Simulation summary

OFR2 run on MgYPdAu (F-43m) finished: density of electronic states g(E) within roughly 0.2 eV on either side of the Fermi level = 0.567 states/eV per atom, mean Fermi speed = 6.838 10⁵ m/s
PBEsol run on NiAgIn4 (No. 123) finished: density of electronic states g(E) within roughly 0.2 eV on either side of the Fermi level = 0.366 states/eV per atom, GH = 27.96 GPa, isotropic Young's modulus in the Voigt–Reuss–Hill (VRH) scheme = 74.65 GPa, elastic stiffness c11 = 114.1 GPa, elastic stiffness c12 = 55.74 GPa, elastic stiffness c13 = 60.22 GPa
TM run on V2Ir3Mg (No. 123), on the lattice of V2Ir3Al finished: density of electronic states g(E) within roughly 0.2 eV on either side of the Fermi level = 0.894 states/eV per atom
PBEsol run on Si5C3Ge2 (No. 119), +1.6% biaxial strain in the (001) plane, other dimensions held finished: density of electronic states g(E) within roughly 0.2 eV on either side of the Fermi level = 0.155 states/eV per atom, avg. in-plane stress (+ = tension) = 4.506 GPa